compound & space group & method & remark & formation energy [eV/atom] \\
\hline
intermetallic HfTa$_{4}$Fe & #12 & SevenNet-0 (machine-learned potential) & doubtful: it relaxed to a cell whose proportions differ from the given one's by over 8% & 0.03 \\
intermetallic TiWCo$_{9}$Cu & #160 & DFT (r2SCAN) & doubtful & 0.06 \\
VSi & Fm-3m & MS2 & - & 0.14 \\
SrHOCl & #156 & optB88-vdW & - & -2.44 \\
TiSnO4 & I-4m2 & DFT (LDA) & doubtful: it includes the strain energy of another functional's geometry & -2.59 \\
SbS2H & R3m & DFT (r2SCAN) & doubtful: it includes the strain energy of another functional's geometry & 0.49 \\
ScCu$_{4}$As$_{2}$ (scandium copper arsenide) & #136 & MACE-MPA-0 (machine-learned potential) & - & -0.35 \\
LaMn2Sn2 & I4/mmm & SCAN+rVV10 & doubtful: it includes the strain energy of another functional's geometry & -0.49 \\